Computed values

Be3O(CN2)2 (P-3m1) by r²SCAN → E$_{f}$ -0.65 eV per atom